When orthorhombic Ga2Al2Sb3As in Fmm2 is calculated with DFT (PBE), the mean distance from Sb to its 4 nearest neighbours is 2.684 Å.
We ran PET-OMAD-S (machine-learned potential) on orthorhombic Hf2Ti3N5(001) in Immm (thickness t = 7.6 Å) and found that its surface energy is 2.80 J/m2.
We ran HSEsol on trigonal In2AlSb3(11-20) in P3m1 (thickness t = 9.0 Å) and found that its electron affinity is 3.87 eV.
When the (001) surface of rutile VO2 in P42/mnm (5.6 Å film) is calculated with DFT (PBEsol), the surface energy is 1.25 J/m2.